Computed values

Compound & System & Method & Remark & Transition level above valence band of Ge (+1/0) [eV] \\
\hline
Ge3≡Ge• dangling bond near the GeO$_{2}$/Ge(111) interface & z = 1.0 Å into Ge, with z = 0 at interface 1 & TASK & one site in one model; one charge is only metastable; the same calculation in HSE06 failed its lab check on Si and SiC & -0.50 \\